First-principles data

formula  system  method  remark  result
[In(C3H2O4)(H2O)4]⁺(aq) = [In(C3H2O4)(OH)(H2O)3](aq) + H⁺(aq)  ligand, in any protonation state: malonate  ωB97M-V/C-PCM//B3LYP-D4 with no outer waters and a literature proton hydration energy  the same calculation in ωB97M-V/SMD missed its lab check  pKa value at 25 °C -4.7
dissociation of aqueous C3H4NS⁺ into H⁺ and C3H3NS  ligand, in any protonation state: thiazole  PBE0-D3(BJ)/SMD//B3LYP-D4 with no outer waters and a literature proton hydration energy  the same calculation in ωB97M-V/SMD missed its lab check; the method's mean absolute error on like measurements is 3.8 log units  pKa value at 25 °C 0.9
dissociation of aqueous C3H8NO2⁺ into H⁺ and C3H7NO2  ligand, in any protonation state: β-alaninate  ωB97M-V/SMD//B3LYP-D4 with no outer waters and a literature proton hydration energy  this method missed its lab check; the method's mean absolute error on like measurements is 3.0 log units  pKa value at 25 °C 3.5; standard Gibbs energy of reaction (ΔrG°) at 25 °C 19.9 kJ/mol
the aqueous equilibrium [In(C2O4)(H2O)4]⁺ ⇌ [In(C2O4)(OH)(H2O)3] + H⁺  ligand, in any protonation state: oxalate  ωB97M-V/C-PCM//B3LYP-D4 with no outer waters and a literature proton hydration energy  the same calculation in ωB97M-V/SMD missed its lab check  pKa value at 25 °C -5.3